Simulation summary

- InMo₃Te₃ (indium molybdenum telluride) (P6₃/m, hexagonal): r²SCAN+rVV10 cell volume per atom 25.3 Å3/atom
- Li₃AcBi₂ intermetallic (P3̄m1, trigonal): r²SCAN+rVV10 cell volume per atom 25.7 Å3/atom